Simulation summary

* corundum (Al2O3), substitutional molybdenum on the aluminum site, total spin moment of 3 μB in the 0 charge state and 2 μB in the -1 charge state: r²SCAN (remark: the carrier changes its orbital on the way; from an extrapolated curve; such barriers missed their lab check, and real ones can be far lower) classical electron capture barrier at charge 0 from the configuration coordinate diagram 0.00 eV
* solid Li4(C4F9O)4 (C4F9O has SMILES [O-]C(C(F)(F)F)(C(F)(F)F)C(F)(F)F), molecular crystal, SG P21/c, 4 f.u./primitive cell: rev-vdW-DF2 shortest non-bonded F...Li distance between molecules 3.71 Å
* adsorbed Nb 6-mer on clean rutile-type TiO2(110), most stable configuration found, no reaction with the surface: r2SCAN+rVV10 (remark: this method missed its lab check; rests on an intact structure that is metastable against reacting with the surface; depends on the slab's thickness) cluster binding energy per atom vs. separated adatoms on the surface (positive = bound) 0.73 eV, detachment energy of one atom to an isolated adatom 0.36 eV, formation energy per atom relative to the bulk metal 1.30 eV, binding energy per atom relative to free atoms (positive = bound) 5.46 eV, energy to split into supported clusters of 4 and 2 atoms 0.30 eV, energy to split into supported clusters of 3 and 3 atoms 2.00 eV
* a free-standing (001) film of 6 cation layers cut from α-PbO2-type (Pbcn) GeO2, indexed on a 4.3 × 5.3 × 4.8 Å cell, 2×1 cell, with 5 H2O taken up on each face per 46 Å² cell: PBEsol on r2SCAN+rVV10 geometries (remark: the same calculation in r2SCAN+rVV10 missed its lab check) surface energy per unit area (mean of both faces, relative to the crystal and free H2O at 0 K) -0.86 J/m², adsorption energy per H2O relative to the bare film (negative if favorable) -1.197 eV
* GaN, substitutional lithium on the gallium site next to substitutional oxygen on the nitrogen site, charge 0, spin 1/2, about Cs symmetry, nucleus: N with 4 Ga at 1.95 to 1.96 Å, 2.99 Å from the atom with the most spin, mean of 2 alike: PBEsol on HSE06 geometries ¹⁴N isotropic hyperfine coupling constant 2.74 MHz, dipolar hyperfine coupling T of ¹⁴N (A∥ = A_iso + 2T) 2.68 MHz, CQ(¹⁴N) 0.27 MHz, site spin magnetisation (Voronoi-cell integration) 0.050 electrons
* amorphous Ga2O3, O atom (bonded to 3 Ga; 3.16 Å from the defect) at interstitial H (charge +1; as a hydroxyl; nearest metals Ga at 2.5 Å, Ga at 2.5 Å, Ga at 2.6 Å, Ga at 2.8 Å and Ga at 2.8 Å): r²SCAN (remark: not checked against measurements; a learned potential made the glass; without the cell's charged background, about 0.2 eV higher per unit of positive charge; with the core hole its sign may differ) O 1s binding energy shift in the initial-state approximation, relative to the O mean in the pristine film 0.23 eV, initial-state contribution to the O 1s binding energy shift, referenced to the same atom with no defect present -0.02 eV
* polar orthorhombic (Pca21) Hf0.5Zr0.5O2 with Eu on 6.25% of the cation sites and compensating vacancies on 1.56% of the O sites, stress-free, one quasi-random Hf15Zr15Eu2O63 cell, uniform polarization reversal with oxygen crossing the cation planes, through Pbcm: r2SCAN+rVV10 mean anion–cation relative displacement 0.700 Å, path-averaged effective charge of an anion -2.03 e
* aqueous-phase Si-O bond breaking of the silylated oxide or low-k film cluster model Si(CH2Cl)(CH3)2-OSiH3 by F⁻, 3 added explicit waters, c(etchant) = 1 mol/L, along the associative path: r2SCAN-D4/SMD//B3LYP-D4 (remark: this method missed its lab check) free energy of the pre-reaction complex with respect to the isolated reactants at 25 °C 32.6 kJ mol⁻¹, Gibbs energy of activation Δ‡G for TS1 measured from the isolated reactants (formation of the Si-F bond, 25 °C) 80.4 kJ mol⁻¹, Gibbs free energy of the intermediate (adduct) relative to the separated reactants at 25 °C 67.1 kJ mol⁻¹, relative free energy of TS2 at 25 °C (Si-O cleavage, separated reactants taken as zero) 78.3 kJ mol⁻¹, ΔG(separated reactants → product complex) at 25 °C 58.0 kJ mol⁻¹
* elementary step CH3CH(CH3)OH* → CH3C(CH3)OH* + H* on the Ru(0001) surface precovered by 1.9 chd nm⁻², 1.59 nm² cell, chd: 1,3-cyclohexadiene: r2SCAN+rVV10//rev-vdW-DF2 (remark: the same calculation in rev-vdW-DF2 missed its lab check on clean surfaces' barriers; the clean surface's cell may differ in width) change in transition-state energy from the clean surface, with both energies relative to the gas 0.32 eV
* amorphous In-Ga oxide (In:Ga = 1:1), O atom (bonded to 1 In and 2 Ga; 2.64 Å from the defect) at interstitial H (charge -1; as H on metal; nearest metals Ga at 1.8 Å, In at 1.9 Å, In at 3.0 Å, In at 3.6 Å and In at 3.7 Å): HSE06 on r2SCAN geometries (remark: such values missed their lab check; a learned potential made the glass; usually not the lowest form at this charge; includes a lasting rearrangement of the glass) ¹⁷O quadrupolar coupling constant C_Q 5.49 MHz
* bixbyite Y2O3, substitutional vanadium on the yttrium site, Y site with 6 O ligands, mean bond length 2.28 Å, net spin moment 0 μB when the charge is +2 and 1 μB when it is +1: HISS (remark: such barriers missed their lab check, and real ones can be far lower) classical electron capture barrier at charge +2 from the configuration coordinate diagram 1.44 eV, Marcus barrier for conduction-band electron capture by the +2 charge state 1.45 eV
* cubic RuSi (Pm-3m, No. 221), calcium diffusion by exchange with a vacancy, Si-site substitutional–vacancy pair, vacancy also on the Si site: PBEsol on r2SCAN geometries (remark: the same calculation in r2SCAN missed its lab check; may not be converged with the cell's size) extrinsic diffusion activation energy (fixed vacancy concentration) 2.61 eV
* rutile SnO2, substitutional chlorine on the oxygen site, [defect] = 1×10²⁰ cm⁻³, q = +1, ignoring scattering from mobile carriers: HSE06 (partly with r2SCAN force constants) + T-matrix and Boltzmann transport (remark: the same calculation in r2SCAN missed its lab check on dopants that give free carriers; the defect's scattering is probably a little low; rough, as an atom is too loosely held to be harmonic) κL (⊥ c, 300 K) 33.1 W m⁻¹ K⁻¹, κL ∥ c at 300 K 49.2 W m⁻¹ K⁻¹
* OH-terminated amorphous Ta2O5 (4.7 OH nm⁻²), Ti atom (in C4H12N2Ti; bonded to 2 N, and to 3 O of the surface) of the adsorbed product of the step O-H* + O-Ti(NMe2)3* → (O)2Ti(NMe2)2* + HNMe2 (earlier: Ti(NMe2)4 binds at O-H and loses NMe2 as HNMe2), adsorbed at a surface density of 0.79 × 10¹⁴ per cm²: r2SCAN on r2SCAN+rVV10 geometries (remark: one small patch, and a learned potential made the glass; the surface is metastable, as it has a lower form; the product may have lower forms) Q_Bader of Ti (ground state) 2.12 e, Bader charge on core-ionised Ti, counting the hole's positive charge 1.88 e, change in adsorbate Bader electron population from the ground state to the core-hole state (overestimates electron transfer) 0.47
* amorphous mixed oxide of indium, gallium and zinc in the atomic proportions 10:1:1, In atom (bonded to 5 O; 3.51 Å from the defect) at an O vacancy holding one H (charge -1; as H on metal; the missing O was bonded to 3 In and 1 Ga; nearest metals In at 1.8 Å, Ga at 1.9 Å, In at 2.4 Å, In at 2.8 Å and In at 3.4 Å): r²SCAN (remark: not checked against measurements; a learned potential made the glass; it may ionize in a larger cell; metals trap two of the electrons, and in HSE06 such forms are almost never as stable as charge +1; without the cell's charged background, about 0.2 eV higher per unit of positive charge; with the core hole its sign may differ) In 1s binding energy shift in the initial-state approximation, relative to the In mean in the pristine film -0.14 eV, initial-state contribution to the In 1s binding energy shift, referenced to the same atom with no defect present -0.07 eV
* ordered Hf0.5Zr0.5O2 (Pc, No. 7), substitutional aluminum on the hafnium site, total spin moment of 1 μB in the 0 charge state and 0 μB in the -1 charge state: HSE06 (remark: the same atoms are lower as another defect; from an extrapolated curve; such barriers missed their lab check, and real ones can be far lower) Marcus barrier for conduction-band electron capture by the 0 charge state 1.82 eV
* a-HfO2 with F coverage of 6.7 nm⁻², Cl atom (bonded to Al) of intact adsorbed AlCl3, adsorbed at a surface density of 0.84 × 10¹⁴ per cm²: HSE06 ΔSCF on r2SCAN+rVV10 geometries (remark: its lab check passed, but had no case like this; one small patch, and a learned potential made the glass; the surface is metastable, as it has a lower form) Cl 2p3/2 core-level binding energy (CLBE, from the surface's pre-adsorption vacuum level, aligned to one measured peak) 205.63 eV
* amorphous Ga-Zn oxide (Ga:Zn = 5:1), Ga atom (bonded to 5 O at 1.87 to 2.14 Å), defect-free, quenched sample 7: LAK on r2SCAN geometries (remark: such values missed their lab check; a learned potential made the glass) ⁷¹Ga quadrupolar coupling constant C_Q -10.3 MHz
* gas-phase oxidative-addition TS for Rh(CH2CHCH2)(CO)2 + GeH4 → RhH(CH2CHCH2)(GeH3)(CO)2, on the singlet surface: ωB97X-D3(BJ) abs(ν_imag) 89 1/cm, Σq_Hirshfeld (atoms of reactant 1) 0.07 e
* cubic AlNi (Pm-3m, No. 221), random distribution of Ga on the Al sublattice, Al-site fraction 12%, overall site fraction 6.1/100: LDA on PBEsol geometries g(EF), electronic density of states per atom at the Fermi level 0.39 states/(eV atom)
* (0001)-oriented wurtzite Al0.67Sc0.33N between short-circuited tantalum-terminated TaN(111) electrodes, 8 cation planes thick, ordered alloy with zigzag chains of the rarer cation, rock-salt TaN strained to fit the film, abrupt single-domain model, polarized from bottom to top, with one N moved from the film's outermost layer into the electrode at the bottom interface, one per 55 Å², neutral cell: r2SCAN+rVV10 (remark: not checked against measurements; the electrode is strained by up to 5.4%; an electrode reconstructed) relaxed d_min(vac–Ta) 1.92 Å, relaxed d_min(vac–Sc) 1.99 Å, relaxed d_min(vac–N) 2.83 Å, relaxed d_min(vac–Al) 1.78 Å, relaxed distance from the displaced N to its nearest Ta neighbor 2.11 Å, distance from the moved N to the nearest N (after relaxation) 2.60 Å
* unsupported ultrathin film of rutile-phase GeO2 (P42/mnm) consisting of 6 cation planes parallel to (110), 2×1 cell, bare, 1 Si_Ge per 36 Å² cell, dopants in the second cation layer: PBEsol on r2SCAN+rVV10 geometries (remark: the same calculation in r2SCAN+rVV10 missed its lab check) segregation energy E_seg with respect to the middle of the film (negative values favor segregation) -0.055 eV per Si
* gas-phase dissociative ionization e⁻ + CrO2(NEtMe)2 → CrO(NEtMe)2 + O⁺ + 2 e⁻: B2GP-PLYP-D3(BJ)//ωB97X-D3(BJ) (remark: not checked against measurements; the double hybrid and the other functionals disagree; spin-contaminated) thermochemical onset at 0 K 20.41 eV
* hexagonal Re (P63/mmc, No. 194), freestanding NW (wire axis ∥ [10-10], D = 1.05 nm), 28 atoms/cell, 300 K, I ∥ wire axis: PBEsol on rescaled r2SCAN geometries (remark: not checked against measurements; functionals differ widely on its moments) ballistic Landauer conductance at μ − EF = -0.2 eV 5.23 G₀, ballistic Landauer conductance at μ − EF = -0.1 eV 5.89 G₀, ballistic Landauer conductance at μ − EF = +0.1 eV 8.21 G₀, ballistic Landauer conductance at μ − EF = +0.2 eV 6.09 G₀